Relaxed structures from a DFT study of Al on Si's site at the C core of the 90° Shockley partial in SiC (F-43m)

They can include metastable forms and reference structures, such as a clean host or a free molecule. Learned potentials proposed many of the starting structures, and made any amorphous part.

The defect in the dipole's cell (AlC288Si287, net moment 1 μB), relaxed in r2SCAN:
576
Lattice="15.0888 -15.1411 0.0158 16.9147 15.1411 -0.0209 0 0 12.3218" pbc="T T T"
C 8.443 -7.882 0.014
C 15.645 -5.363 0.004
C 20.929 -5.381 0.005
Si 22.703 -4.782 0.021
Si 6.601 -4.699 0.01
C 22.755 -2.9 0.023
C 27.85 -2.919 0.008
C 6.527 -2.802 0.005
Si 2.878 -2.198 0.009
Si 14.031 -2.2 0.001
C 2.627 -0.308 0.026
C 14.283 -0.315 0.003
Si 0.813 0.324 -0.001
Si 6.047 0.369 0.021
C 16.266 2.211 -0.001
C 27.297 2.157 0.015
Si 18.073 2.842 -0.007
Si 29.053 2.829 -0.003
Si 12.823 2.9 -0.002
C 18.151 4.734 -0.001
C 23.551 4.68 0.022
C 12.865 4.763 0.004
Si 25.35 5.323 -0.002
Si 14.631 5.378 0
Si 19.955 5.35 -0.002
C 9.341 7.243 -0.004
C 14.637 7.255 0.004
C 19.967 7.254 0
Si 11.107 7.854 0.018
Si 16.403 7.887 -0.002
Si 21.756 7.89 0.005
C 11.084 9.714 0.046
C 16.366 9.775 -0.006
C 21.73 9.796 -0.002
Si 12.83 10.356 0.004
Si 18.13 10.408 -0.009
C 18.035 12.299 -0.017
Si 14.474 12.907 -0.018
Si 10.921 0.503 0.123
Si 23.565 2.743 0.06
Si 24.528 -2.324 0.173
C 25.063 -0.512 0.616
Si 8.799 0.512 1.18
C 26.598 -0.498 1.32
C 13.066 -12.935 1.549
C 14.743 -10.405 1.547
C 20.033 -10.366 1.53
Si 11.131 -9.808 1.549
Si 16.507 -9.769 1.546
C 11.131 -7.887 1.545
C 16.494 -7.883 1.544
C 21.778 -7.881 1.537
Si 12.929 -7.256 1.546
Si 23.548 -7.29 1.549
Si 18.263 -7.248 1.543
C 12.966 -5.353 1.546
C 18.294 -5.368 1.542
C 7.55 -5.298 1.546
Si 20.069 -4.75 1.544
Si 9.366 -4.668 1.508
Si 14.772 -4.731 1.545
C 20.15 -2.868 1.538
C 14.877 -2.837 1.546
C 9.407 -2.733 1.453
Si 11.331 -2.159 1.526
Si 16.697 -2.204 1.537
C 22.172 -0.381 1.486
C 16.931 -0.319 1.524
Si 18.762 0.312 1.494
Si 30.179 0.313 1.51
C 3.264 2.231 1.532
C 13.639 2.221 1.54
C 18.956 2.199 1.525
C 8.447 2.32 1.468
Si 26.273 2.72 1.549
Si 20.799 2.802 1.526
Si 4.982 2.909 1.515
Si 15.422 2.852 1.539
Si 10.2 2.951 1.526
C 15.493 4.737 1.54
C 20.846 4.708 1.539
C 26.246 4.664 1.536
C 10.219 4.795 1.538
Si 6.697 5.407 1.508
Si 11.991 5.383 1.543
Si 17.277 5.368 1.538
C 17.29 7.259 1.539
C 22.667 7.252 1.547
Si 13.75 7.874 1.545
Si 19.073 7.888 1.538
C 13.717 9.748 1.548
C 19.042 9.787 1.534
Si 15.465 10.395 1.535
Si 20.821 10.429 1.534
C 15.376 12.28 1.523
Si 17.113 12.929 1.522
C 16.898 14.821 1.516
Si 14.82 -12.294 1.55
Si 7.545 -7.238 1.556
C 23.544 -5.446 1.558
Si 25.295 -4.839 1.625
C 3.827 -2.811 1.555
Si 21.927 -2.268 1.551
Si 26.969 -2.331 1.556
Si 5.61 -2.15 1.566
C 5.338 -0.259 1.61
C 11.734 -0.298 1.587
Si 3.476 0.347 1.561
Si 13.494 0.334 1.555
Si 22.658 5.322 1.559
C 11.99 7.243 1.555
C 25.268 -3.001 1.717
C 24.385 2.103 1.668
Si 23.924 0.232 1.87
C 9.087 -0.277 2.91
Si 8.594 -2.113 3.026
C 29.286 -0.337 3.01
Si 21.343 0.27 3.016
Si 27.404 0.264 2.963
Si 7.579 2.955 3.017
C 7.581 4.803 3.043
C 15.723 -12.925 3.089
Si 17.466 -12.282 3.091
C 12.054 -10.423 3.087
C 17.398 -10.4 3.086
Si 13.834 -9.783 3.086
Si 19.15 -9.756 3.08
C 8.443 -7.885 3.094
C 13.825 -7.887 3.085
C 19.134 -7.887 3.082
Si 15.608 -7.256 3.084
Si 20.897 -7.27 3.08
Si 10.236 -7.237 3.083
C 15.646 -5.366 3.083
C 20.905 -5.416 3.084
C 10.257 -5.303 3.071
Si 22.672 -4.843 3.091
Si 12.08 -4.708 3.085
Si 17.433 -4.734 3.082
Si 6.652 -4.646 3.092
C 22.677 -3.02 3.088
C 27.853 -2.906 3.103
C 12.161 -2.805 3.094
C 17.534 -2.848 3.078
C 6.647 -2.67 3.09
Si 2.869 -2.199 3.087
Si 14.022 -2.194 3.088
Si 19.328 -2.221 3.075
C 2.632 -0.306 3.087
C 14.285 -0.309 3.106
C 19.544 -0.335 3.054
Si 0.825 0.325 3.07
Si 16.102 0.325 3.081
Si 10.863 0.354 3.095
C 11.011 2.239 3.061
C 16.279 2.212 3.075
C 21.656 2.156 3.094
C 27.251 2.162 3.064
C 5.827 2.349 3.067
Si 18.087 2.84 3.07
Si 29.036 2.817 3.059
Si 12.788 2.859 3.075
C 12.845 4.736 3.082
C 18.158 4.735 3.075
C 23.546 4.681 3.125
Si 25.352 5.321 3.084
Si 9.344 5.404 3.073
Si 14.62 5.365 3.08
Si 19.96 5.354 3.079
C 14.629 7.245 3.083
C 9.34 7.253 3.081
C 19.977 7.264 3.077
Si 11.11 7.848 3.101
Si 16.398 7.882 3.079
Si 21.773 7.9 3.082
C 11.094 9.696 3.129
C 16.362 9.77 3.075
C 21.763 9.83 3.073
Si 12.83 10.358 3.094
Si 18.126 10.405 3.072
C 18.03 12.296 3.063
Si 14.468 12.916 3.055
Si 6.003 0.504 3.2
Si 23.538 2.753 3.188
Si 24.359 -2.348 3.267
C 23.846 -0.518 3.732
Si 8.116 0.517 4.266
C 22.303 -0.503 4.403
C 26.738 -0.383 4.546
C 13.047 -12.938 4.621
Si 14.811 -12.299 4.626
C 14.738 -10.409 4.627
C 20.033 -10.363 4.629
Si 11.149 -9.785 4.629
Si 16.504 -9.772 4.626
C 11.141 -7.873 4.622
C 16.49 -7.887 4.625
C 21.78 -7.879 4.62
Si 12.935 -7.251 4.624
Si 18.26 -7.253 4.622
Si 23.549 -7.28 4.637
Si 7.544 -7.239 4.636
C 12.971 -5.352 4.621
C 18.288 -5.375 4.622
C 23.546 -5.429 4.643
C 7.55 -5.301 4.631
Si 20.063 -4.764 4.622
Si 9.364 -4.67 4.623
Si 14.775 -4.731 4.623
C 20.136 -2.893 4.619
C 3.811 -2.828 4.621
C 14.882 -2.841 4.622
C 9.401 -2.735 4.621
Si 21.909 -2.327 4.611
Si 26.961 -2.272 4.632
Si 5.581 -2.153 4.626
Si 11.293 -2.16 4.65
Si 16.698 -2.205 4.619
C 16.93 -0.319 4.618
Si 3.423 0.342 4.641
Si 13.438 0.342 4.643
Si 18.741 0.316 4.601
Si 30.155 0.31 4.57
C 3.259 2.231 4.62
C 13.629 2.222 4.618
C 18.943 2.205 4.614
C 8.437 2.322 4.553
Si 15.42 2.849 4.613
Si 20.779 2.817 4.622
Si 26.341 2.803 4.636
Si 4.98 2.914 4.621
Si 10.194 2.909 4.597
C 15.491 4.735 4.618
C 20.839 4.72 4.624
C 26.282 4.711 4.62
C 10.215 4.769 4.609
Si 6.699 5.406 4.595
Si 11.985 5.373 4.625
Si 17.277 5.365 4.617
C 11.988 7.235 4.637
C 17.289 7.256 4.617
C 22.664 7.26 4.627
Si 13.75 7.868 4.626
Si 19.072 7.884 4.618
C 13.719 9.74 4.627
C 19.039 9.781 4.611
Si 15.465 10.396 4.615
Si 20.816 10.421 4.611
C 15.374 12.286 4.601
Si 17.112 12.931 4.601
C 16.895 14.824 4.582
Si 25.304 -4.826 4.682
C 25.281 -2.979 4.738
C 5.183 -0.283 4.678
C 11.57 -0.272 4.691
C 24.559 2.142 4.728
Si 22.651 5.335 4.65
Si 24.989 0.26 4.953
C 7.826 -0.285 5.98
Si 8.322 -2.147 6.099
C 19.628 -0.339 6.101
C 29.365 -0.34 6.125
Si 16.088 0.324 6.15
Si 21.515 0.263 6.051
Si 27.567 0.266 6.08
C 21.687 2.157 6.137
C 5.875 2.258 6.145
Si 7.586 2.941 6.105
C 7.58 4.792 6.129
Si 9.345 5.392 6.148
C 18.035 12.299 6.144
Si 14.472 12.908 6.142
C 15.714 -12.926 6.169
Si 17.459 -12.281 6.171
C 12.057 -10.414 6.17
C 17.398 -10.396 6.167
Si 13.835 -9.779 6.169
Si 19.148 -9.74 6.162
C 8.444 -7.88 6.176
C 13.825 -7.882 6.166
C 19.139 -7.869 6.162
Si 15.608 -7.254 6.165
Si 20.908 -7.251 6.161
Si 10.24 -7.245 6.165
C 15.645 -5.363 6.165
C 20.929 -5.381 6.165
C 10.272 -5.328 6.151
Si 22.702 -4.783 6.182
Si 6.601 -4.699 6.17
Si 12.089 -4.719 6.162
Si 17.433 -4.733 6.163
C 22.755 -2.902 6.183
C 27.849 -2.918 6.167
C 6.527 -2.802 6.165
C 12.19 -2.823 6.161
C 17.537 -2.845 6.16
Si 2.878 -2.198 6.169
Si 14.031 -2.2 6.162
Si 19.339 -2.219 6.152
C 2.626 -0.308 6.187
C 14.282 -0.315 6.162
Si 0.812 0.324 6.161
Si 6.047 0.369 6.182
C 16.265 2.211 6.153
C 27.28 2.158 6.161
C 11.063 2.344 6.152
Si 23.561 2.747 6.234
Si 18.071 2.842 6.15
Si 29.044 2.828 6.152
Si 12.823 2.9 6.158
C 18.151 4.734 6.157
C 23.55 4.684 6.187
C 12.865 4.763 6.164
Si 25.35 5.325 6.168
Si 14.631 5.378 6.161
Si 19.955 5.351 6.166
C 9.341 7.242 6.157
C 14.637 7.254 6.165
C 19.967 7.254 6.16
Si 11.106 7.854 6.179
Si 16.403 7.887 6.159
Si 21.757 7.89 6.164
C 11.084 9.714 6.208
C 16.366 9.775 6.155
C 21.731 9.796 6.152
Si 12.83 10.356 6.165
Si 18.13 10.408 6.152
Si 24.527 -2.326 6.33
Si 10.921 0.503 6.283
C 25.058 -0.515 6.76
Si 8.799 0.512 7.342
C 26.593 -0.497 7.475
C 9.408 -2.731 7.613
C 22.174 -0.381 7.65
C 8.447 2.32 7.629
C 13.057 -12.935 7.706
Si 14.814 -12.295 7.71
C 14.741 -10.406 7.708
C 20.033 -10.366 7.691
Si 11.124 -9.809 7.712
Si 16.505 -9.77 7.707
C 11.132 -7.886 7.707
C 16.493 -7.884 7.705
C 21.778 -7.881 7.698
Si 12.928 -7.256 7.707
Si 23.548 -7.289 7.71
Si 7.544 -7.232 7.719
Si 18.263 -7.249 7.704
C 12.966 -5.352 7.707
C 18.294 -5.369 7.703
C 23.544 -5.445 7.719
C 7.551 -5.292 7.706
Si 20.07 -4.75 7.705
Si 9.367 -4.665 7.67
Si 14.772 -4.731 7.706
C 20.151 -2.87 7.699
C 3.827 -2.811 7.714
C 14.875 -2.838 7.707
Si 21.929 -2.264 7.713
Si 26.966 -2.328 7.715
Si 11.331 -2.158 7.687
Si 16.695 -2.205 7.698
Si 5.61 -2.15 7.727
C 11.734 -0.297 7.747
C 16.925 -0.32 7.684
Si 3.476 0.347 7.722
Si 13.494 0.334 7.715
Si 18.755 0.312 7.657
Si 30.174 0.313 7.671
C 3.264 2.231 7.693
C 13.639 2.221 7.699
C 18.936 2.199 7.677
Si 26.25 2.713 7.708
Si 20.782 2.794 7.7
Si 4.982 2.909 7.676
Si 15.423 2.851 7.698
Si 10.201 2.951 7.688
C 15.493 4.736 7.701
C 20.846 4.709 7.7
C 26.245 4.667 7.699
C 10.219 4.795 7.699
Si 22.663 5.337 7.736
Si 6.697 5.407 7.669
Si 11.991 5.383 7.704
Si 17.278 5.367 7.699
C 11.99 7.243 7.716
C 17.291 7.259 7.7
C 22.663 7.27 7.699
Si 13.75 7.874 7.707
Si 19.074 7.888 7.699
C 13.716 9.749 7.708
C 19.043 9.788 7.695
Si 15.465 10.395 7.696
Si 20.822 10.429 7.694
C 15.375 12.28 7.684
Si 17.112 12.93 7.683
C 16.895 14.821 7.677
Si 25.294 -4.836 7.786
C 5.338 -0.259 7.771
C 24.428 2.083 7.757
C 25.266 -2.997 7.878
Si 23.93 0.257 8.02
C 9.088 -0.276 9.072
Si 27.397 0.267 9.127
C 15.72 -12.926 9.248
C 12.052 -10.423 9.248
C 17.398 -10.401 9.247
Si 13.831 -9.784 9.247
Si 19.15 -9.756 9.241
C 13.825 -7.888 9.246
C 19.134 -7.887 9.243
Si 15.607 -7.257 9.245
Si 20.897 -7.27 9.24
Si 10.237 -7.23 9.244
C 15.645 -5.367 9.244
C 20.906 -5.415 9.245
C 10.26 -5.297 9.232
Si 12.081 -4.705 9.246
Si 17.431 -4.736 9.242
C 22.679 -3.018 9.249
C 17.53 -2.851 9.239
Si 2.869 -2.2 9.248
Si 14.022 -2.194 9.249
Si 19.322 -2.225 9.235
Si 8.595 -2.112 9.187
C 2.631 -0.306 9.247
C 19.531 -0.348 9.213
C 29.283 -0.337 9.171
Si 0.823 0.325 9.23
Si 16.1 0.324 9.242
Si 21.324 0.275 9.175
C 21.564 2.124 9.246
C 11.012 2.24 9.222
C 16.274 2.21 9.236
C 27.246 2.161 9.226
C 5.827 2.349 9.227
Si 18.082 2.838 9.231
Si 29.027 2.816 9.22
Si 12.79 2.859 9.236
Si 7.579 2.955 9.178
C 12.846 4.736 9.243
C 18.157 4.734 9.236
C 7.581 4.803 9.204
Si 25.338 5.334 9.244
Si 9.344 5.404 9.234
Si 14.621 5.364 9.241
Si 19.962 5.353 9.24
C 14.63 7.244 9.244
C 9.34 7.253 9.242
C 19.978 7.265 9.238
Si 16.399 7.882 9.24
Si 21.774 7.905 9.243
C 16.362 9.77 9.236
C 21.763 9.835 9.235
Si 18.127 10.405 9.233
C 18.03 12.296 9.224
Si 14.467 12.917 9.216
Si 17.464 -12.282 9.251
C 8.452 -7.868 9.255
Si 22.672 -4.84 9.252
Si 6.653 -4.643 9.253
C 27.852 -2.904 9.263
C 12.162 -2.803 9.255
C 6.648 -2.668 9.251
C 14.283 -0.309 9.267
Si 10.864 0.354 9.257
C 23.549 4.773 9.28
Si 11.11 7.85 9.262
C 11.094 9.698 9.29
Si 12.829 10.36 9.254
Si 24.359 -2.337 9.429
Si 6.003 0.504 9.361
Al 23.527 2.754 9.368
C 23.849 -0.508 9.897
Si 8.117 0.517 10.427
C 22.302 -0.5 10.56
C 26.741 -0.385 10.714
Si 30.154 0.31 10.73
C 8.437 2.322 10.714
C 16.895 14.824 10.743
C 13.045 -12.939 10.782
Si 14.809 -12.3 10.786
C 14.737 -10.409 10.788
C 20.033 -10.363 10.79
Si 11.144 -9.786 10.788
Si 16.503 -9.773 10.787
C 11.142 -7.873 10.783
C 16.49 -7.887 10.786
C 21.78 -7.879 10.782
Si 12.934 -7.251 10.785
Si 18.26 -7.253 10.783
Si 23.549 -7.279 10.798
Si 7.543 -7.234 10.794
C 12.971 -5.352 10.782
C 18.288 -5.376 10.783
C 23.547 -5.428 10.805
C 7.55 -5.297 10.793
Si 20.063 -4.764 10.783
Si 25.303 -4.823 10.844
Si 9.364 -4.668 10.784
Si 14.775 -4.731 10.783
C 20.136 -2.893 10.78
C 3.812 -2.828 10.783
C 14.881 -2.841 10.783
C 9.402 -2.733 10.783
Si 21.909 -2.322 10.769
Si 26.963 -2.271 10.794
Si 5.581 -2.153 10.788
Si 11.294 -2.159 10.811
Si 16.696 -2.205 10.78
C 5.183 -0.283 10.839
C 16.926 -0.321 10.779
Si 3.422 0.342 10.801
Si 13.438 0.342 10.805
Si 18.737 0.315 10.759
C 3.259 2.231 10.78
C 13.63 2.222 10.78
C 18.926 2.204 10.783
Si 15.421 2.848 10.777
Si 20.766 2.808 10.766
Si 26.339 2.794 10.813
Si 4.98 2.914 10.781
Si 10.195 2.909 10.758
C 15.491 4.734 10.78
C 20.84 4.718 10.784
C 26.28 4.709 10.78
C 10.215 4.769 10.769
Si 22.656 5.348 10.793
Si 6.699 5.406 10.755
Si 11.986 5.373 10.785
Si 17.278 5.364 10.777
C 11.988 7.236 10.798
C 17.29 7.255 10.779
C 22.66 7.276 10.797
Si 13.75 7.868 10.786
Si 19.073 7.884 10.778
C 13.719 9.741 10.787
C 19.039 9.781 10.773
Si 15.465 10.396 10.775
Si 20.817 10.421 10.774
C 15.374 12.285 10.762
Si 17.112 12.931 10.761
C 25.281 -2.975 10.901
C 11.571 -0.271 10.853
C 24.616 2.108 10.979
Si 24.995 0.264 11.132
C 7.825 -0.285 12.141
Si 21.517 0.264 12.202
Si 27.573 0.264 12.246
C 15.715 -12.926 12.329
Si 17.459 -12.281 12.331
C 12.059 -10.414 12.331
C 17.398 -10.396 12.328
Si 13.836 -9.778 12.33
Si 19.148 -9.739 12.323
C 13.826 -7.882 12.327
C 19.139 -7.869 12.323
Si 15.608 -7.254 12.326
Si 20.908 -7.251 12.322
Si 10.239 -7.246 12.323
C 10.272 -5.328 12.312
Si 12.089 -4.719 12.322
Si 17.434 -4.733 12.323
C 12.19 -2.824 12.322
C 17.537 -2.845 12.32
Si 19.339 -2.219 12.311
Si 8.322 -2.147 12.26
C 19.629 -0.339 12.26
C 29.37 -0.342 12.288
Si 16.089 0.324 12.312
C 21.69 2.157 12.292
C 5.875 2.258 12.306
C 11.063 2.344 12.314
Si 7.586 2.941 12.266
C 7.58 4.792 12.29
Si 9.345 5.392 12.308
